We ran DFT (PBE) on AlIn₃Sb₂Bi₂ (space group No. 42) (-1% uniaxial strain along [010]) and found that its d_max from Al to its first coordination shell is 2.952 Å and its average transverse strain is 0.460 %.